First-principles data

Within r²SCAN, SrPd2Ga2 (space group P4/nmm) is found to have an imaginary dielectric function ε_2 (interband only) at 3 eV of 5.0 and an imaginary dielectric function ε_2 (interband only) at 5 eV of 4.3.

Within HSE, NaAg2AuCl8 (space group P2/m) is found to have a theoretical energy gap of 1.6 eV.

Within r2SCAN+rVV10, C10H8N4O2 (space group P-1) is found to have a m_e* at 20° from the (010) plane normal of 5.4 m0, a m_e* at 13° from a of 7.3 m0 and an electron effective mass in a direction tilted 16 degrees from the perpendicular to the ab plane of 40 m0.

Within r2SCAN+rVV10, AgCd2GaSe4 (space group Cm) is found to have a volume of 26 Å³/atom.

CrFe3Ir12 (space group P4/mmm) was studied in HSE, where its theoretical energy gap equals 0.0 eV.

TlCdTeCl (space group P3m1) was studied in r2SCAN shifted to the HSE06 gap + SOC, where its long-wavelength limit of the optical refractive index n_∞ equals 2.47, its electronic part of the relative permittivity (ε_el) equals 6.12, its RI at 589 nm equals 2.83, its long-wavelength birefringence equals 0.240, its optical birefringence at 589 nm equals 0.479 and its direct-transition absorption onset at α = 1 × 10⁴ cm⁻¹ equals 2.21 eV.

BaSrPt8B2 (space group P6/mmm) was studied in r²SCAN, where its Bader volume averaged over Ba sites equals 20.4 Å³, its Bader volume averaged over Sr sites equals 17.9 Å³, its Bader volume averaged over Pt sites equals 19.2 Å³ and its Bader volume averaged over B sites equals 6.4 Å³.

Within r2SCAN+U+rVV10, MnO2 (space group R-3m) is found to have a V_zz(Mn) of 2.00 ×10²¹ V/m², a Mn-site field-gradient asymmetry parameter of 0.00, an abs(C_Q) for Mn of 16.0 MHz and a highest NQR transition frequency for Mn of 4.79 MHz.

MgPd2Al5 (space group Immm) was studied in r²SCAN, where its worst-axis ρ_0λ equals 16.4 ×10⁻¹⁶ Ω m².

Within r²SCAN, Mg2Ti3O8 (space group P63mc) is found to have a valence-band separation E_v1 − E_v2 of 0.00 eV.

Within r²SCAN, Sr3Au2 (space group R-3) is found to have a real permittivity ε′ at 633 nm of -10 and an ε″(633 nm) of 9.3.

Within r²SCAN, La3Ni3Cu (space group Cmcm) is found to have a V_zz(Cu) of -6.73 ×10²¹ V/m², a Cu-site field-gradient asymmetry parameter of 0.91, an abs(C_Q) for Cu of 35.8 MHz and a highest NQR transition frequency for Cu of 20.2 MHz.

Within r²SCAN, Ni2MnIn (space group I4/mmm) is found to have a real permittivity ε′ at 633 nm of -1.9 and an ε″(633 nm) of 14.

Sc2Mn3Si5 (space group Ibam) was studied in r²SCAN, where its V_zz(Sc) equals 2.91 ×10²¹ V/m², its Sc-site field-gradient asymmetry parameter equals 0.08, its abs(C_Q) for Sc equals 15.5 MHz and its highest NQR transition frequency for Sc equals 3.32 MHz.

RbGdZnSe3 (space group Cmcm) was studied in r2SCAN+rVV10, where its V_zz(Rb) equals 1.07 ×10²¹ V/m², its Rb-site field-gradient asymmetry parameter equals 0.57, its abs(C_Q) for Rb equals 3.46 MHz, its highest NQR transition frequency for Rb equals 1.82 MHz, its V_zz(Gd) equals 6.53 ×10²¹ V/m² and its Gd-site field-gradient asymmetry parameter equals 0.23.

Within r²SCAN, KSiF5 (space group Imm2) is found to have a theoretical smallest direct gap of 7.66 eV.